Computed values

TiSi (space group Pnma), substitutional Zn on the Ti site (Zn<sub>Ti</sub>); r2SCAN meta-GGA; net Bader charge of zinc: 0.37 e; local magnetic moment on Zn: 0 μB; Ω<sub>rel</sub>: 1.9 Å^3; closest Zn-Si contact: 2.44 Å; closest Zn-Ti contact: 3.01 Å
unfunctionalized (10-10) face of ZnO in the wurtzite structure, surface Zn atom (bonded to 3 O, and to C of the adsorbate; 0.3 Å above the adsorbate-free surface's top heavy atom; one of 2 alike) beside the adsorbed product of the step AlMe2* → AlMe* + Me* (earlier: AlMe3 monomer dissociates at its bond to Me), coverage 0.75 per nm²; r2SCAN on r2SCAN+rVV10 geometries (remark: the product may have lower forms); ground-state q<sub>Bader</sub>(Zn): 1.06 e; Bader charge of Zn with the core hole (hole charge included): 1.64 e; range of initial-state Zn 2p3/2 core-level shifts among like atoms (max − min): 0.25 eV
RhSi (space group Pnma), substitutional Zn on the Si site (Zn<sub>Si</sub>); r2SCAN meta-GGA; net Bader charge of zinc: 0.40 e; local magnetic moment on Zn: 0 μB; Ω<sub>rel</sub>: 1.7 Å^3; closest Zn-Rh contact: 2.48 Å; closest Zn-Si contact: 2.65 Å
zinc-blende ZnS, S-site vacancy neighboring a S-site vacancy (V<sub>S</sub>–V<sub>S</sub>), charge 0; r2SCAN meta-GGA; Q_Zn (Bader, single atom at r = 0.9 Å from the defect centre): 0.38 e; Q_S (Bader, single atom at r = 2.6 Å from the defect centre): -0.95 e; Q_S (Bader, single atom at r = 2.7 Å from the defect centre): -0.95 e; Q_Zn (Bader, single atom at r = 2.9 Å from the defect centre): 0.76 e; avg. Bader charge (2 Zn sites, 3.2 Å from defect center): 0.64 e; Q_Zn (Bader, single atom at r = 3.4 Å from the defect centre): 0.74 e
added Zn atom in a-W<sub>2</sub>C, relaxed from the largest voids, mean over sites; r2SCAN meta-GGA (remark: a learned potential made the glass); Bader charge of Zn at its equilibrium site: 0.05 e; QTAIM atomic volume of Zn at the equilibrium position: 10.9 Å^3; magnetic moment of Zn at its equilibrium site: 0 μB; nearest-neighbor distance of Zn in the relaxed structure: 2.14 Å
Zn/1T-TiS<sub>2</sub> monolayer with one upper-face S monovacancy (one Zn atom, no substrate), where it lands from above; r2SCAN+rVV10; Q<sub>B</sub>(Zn): 0.17 e; Hirshfeld-partitioned spin magnetization on Zn: 0.01 μB; net spin magnetization: 1.97 μB; shortest zinc–titanium distance: 2.87 Å
Ru (space group P6<sub>3</sub>/mmc), (0001) cleavage through a layer of substitutional Zn on Ru sites, 3.95 Zn per nm² or 1 per 4 primitive cells of the plane, neutral cell, cut between atomic planes 2.13 Å apart, with Zn in the crystal before cleaving; r2SCAN meta-GGA (remark: r2SCAN probably overstates the clean faces' magnetism); net Bader charge of zinc: 0.38 e; closest Zn-Ru contact: 2.673 Å; elongation along the sheet normal: -0.02 Å
Pd2Si (space group P-62m), Zn migration by the vacancy mechanism, on Pd's site, paired with a vacancy of Pd; r2SCAN meta-GGA; Bader charge on Zn at the saddle point: 0.51 e; Zn magnetic moment at the saddle point: 0 μB; relaxation volume at the saddle point: 1.3 Å^3; nearest zinc-palladium distance at the transition state: 2.48 Å; nearest zinc-silicon distance at the transition state: 2.58 Å
bixbyite In2O3 (space group Ia-3), W on In's site next to Zn on In's site, charge +2, on the In site with 6 O at 2.13 to 2.23 Å, atom: Zn with 4 O at 1.96 to 2.15 Å, part of the defect; r2SCAN meta-GGA; Zn Bader charge q (ground state): 1.33 e